Simulation summary

rev-vdW-DF2 run on reaction Si2Cl6* → 2 SiCl3* on Ni/Si-terminated NiSi(111) precovered with 1.9 acac per nm², 1.54 nm² cell, acac: acetylacetonate (remark: DFT didn't follow the whole path; further bonds break past the saddle) finished: Si–Si distance at the transition state (breaking bond) = 3.04 Å, magnitude of the imaginary frequency at the transition state in the rigid-slab approximation = 90 cm⁻¹, net Bader charge of the adsorbate at the transition state = -1.02 e, zero-point energy correction to the forward activation energy = -0.05 eV